DFT results

- Mo3IrB3 (Cmcm): DFT (r2SCAN) bulk modulus 324 GPa